Simulation summary

[HSE06] Ag1 Ba1 Mg1 in Pnma, orthorhombic, Li_Mg center, 1 in 8: energy of substitution = 0.07 eV
[PET-OMat-S (machine-learned potential)] chalcopyrite AISe in I4̄2d, tetragonal, P_In center, 1 in 10: energy of substitution = 2.39 eV
[r2SCAN-L] Y2TeSe in P4mm, I substituting for Te, 1 in 8 (remark: doubtful: it includes the strain energy of another functional's geometry): energy of substitution = 1.13 eV
[r2SCAN] ordered Ge₀.₆Si₀.₄ in Imm2, orthorhombic, Al_Si center (site 2 of 4), 1 in 20: energy of substitution = 0.42 eV